[r2SCAN+rVV10] single Pd adatom on clean InAs(110) (remark: the adatom is metastable, as it's lower once it enters or rearranges the surface; it lies within the top layers, so is no ordinary adatom): d(ad–As), shortest, most stable site = 2.48 Å, perpendicular height over the clean surface's highest atom, in the most favorable site = -0.78 Å, q_Bader at the most stable adsorption site = -0.33 e, abs(m_s) of the adatom from Hirshfeld partitioning, lowest-energy adsorption site = 0.00 μB